DFT results

Crystal, Symmetry, Theory, Result
monazite-type CeAsO4, -, HSE, theoretical band gap 4.19 eV
Ba3ZrIr2O9, P63/mmc, r²SCAN, interband ε2 (3 eV) 0.51; interband ε2 (5 eV) 3.5
Sr3Cu2IrO9, P-3m1, HSE, theoretical band gap 1.39 eV
Zr4Ni, I4/mmm, r²SCAN, energy of formation -0.12 eV per atom
CsPbAsS4, P21, r²SCAN+rVV10, field gradient Vzz (As) 2.25 ×10²¹ V/m²; field gradient's asymmetry (As) 0.19; quadrupole coupling size (As) 16.9 MHz; highest NQR line (As) 8.52 MHz
In(SeO3)Cl, Pbca, r²SCAN+rVV10, hole density of states mass 8.8 m_e; effective density of valence states at 300 K 6.6e+20 per cm³; distance to the next valence band 0.00 eV
scheelite-type NH4ReO4, I41/a, r²SCAN+rVV10, mean Bader charge (N) -1.18 e; mean Bader charge (H) 0.51 e; mean Bader charge (Re) 2.95 e; mean Bader charge (O) -0.95 e
TaNb6Sb, Amm2, r²SCAN, resistivity times mean free path along worst axis 21.0 ×10⁻¹⁶ Ω m²
olivine-type Ca2SiS4, -, HSE, theoretical band gap 4.25 eV
K4Pb3O8, R-3m, r²SCAN shifted to the HSE06 gap, theoretical onset above band gap 0.05 eV; onset of direct absorption at 10 per μm 3.30 eV; direct absorption at 589 nm 1.8 per μm; efficiency of an ideal solar cell 0.5 μm thick by direct absorption 21.4 %
Ca2RhF8, C2/m, r²SCAN, shear modulus 26.6 GPa; Young's modulus 71.1 GPa; Poisson ratio 0.34; density 3.77 g/cm³; hydrostatic bulk modulus 71.4 GPa; universal anisotropy index 5.5
CeCdAsO, P4/nmm, r²SCAN, elastic constant (C11) 145 GPa; elastic constant (C12) 35.1 GPa; elastic constant (C13) 41.3 GPa; elastic constant (C33) 90.7 GPa; elastic constant (C44) 26.6 GPa; elastic constant (C66) 45.1 GPa